First-principles data

r²SCAN+rVV10 gives the reaction Hf(OtBu)4 → C16H35HfO4* + H* (by C-H scission; Hf(OtBu)4 = tetrakis(tert-butoxo)hafnium) at a full inhibitor layer of acetic acid (bound by AcOH → C2H3O2* + ½ H2; 7.4 per nm²), less one molecule per cell, on W (110), bare (1.48 nm² surface unit cell) (remark: not checked against measurements) an E(adsorbed products) − E(separated reactants) of 2.28 eV.